First-principles data

| crystal | symmetry | case | method | formation energy [eV/atom] | experiment |
|---|---|---|---|---|---|
| Mn2P | P-62m | - | SevenNet-0 (machine-learned potential) | -0.54 | - |
| cubic Ru₃Si | Fm3̄m | - | DFT-PBE | 0.04 | - |
| orthorhombic Ni₃Pd₃Sn₂ | Pmm2 | - | DFT-PBEsol | -0.32 | - |
| cubic Ir₃RhAl₄ | Im3̄m | - | DFT-PBE | -0.98 | - |
| trigonal TiReSSe₃ | P3m1 | - | PBE+D3(BJ) | -0.62 | - |
| cubic yttrium hexaboride | Pm3̄m | - | DFT-PBE | -0.40 | - |
| orthorhombic PtGe₃S₂Se₂ | Imm2 | - | DFT-PBE | -0.13 | - |
| orthorhombic iron diantimonide | Pnnm | relaxed from Pnn2 | PET-OMat-S (machine-learned potential) | -0.03 | formation enthalpy -15.1 kJ/mol, or -0.0522 eV/atom (298 K) |